DFT results

DFT (PBEsol) predicts that spinel mercury thiochromite (+1.5% uniaxial strain along [001], other dimensions held) has a density of electronic states g(E) within roughly 0.4 eV on either side of the Fermi level of 0.086 states/eV per atom, a spin polarization around the Fermi energy of 40.97 %, a highest spin magnetic moment among all atomic sites of 2.872 μB, an energy relative to the unstrained structure of 1.392 meV/atom and a uniaxial stress (tension positive) of 1.786 GPa. Experimentally, unstrained HgCr2S4 (Fd-3m) has an ordered moment of 2.71 μB (for Cr, 4.2 K).